Computed values

PBEsol run on Mg2Cd3Te5 (space group I-4m2), (100) surface, 4.6 Å film finished: electron affinity χ = 3.4 eV
MS-B86bl run on Mg5Ni (space group P-62m), neutral Mg-on-Ni antisite, 36-atom cell finished: density of states N(E) averaged over approximately EF ± 0.4 eV = 0.395 states/eV per atom
PBEsol run on trigonal SrMn2Sb2 (space group P-3m1), Sn atom occupying a Sb lattice site, substituted fraction x = 1/12 finished: energy of substitution = 0.8 eV
HISS run on Zr3RhGa5 (space group P-62m) finished: density of states N(E) averaged over approximately EF ± 0.2 eV = 0.271 states/eV per atom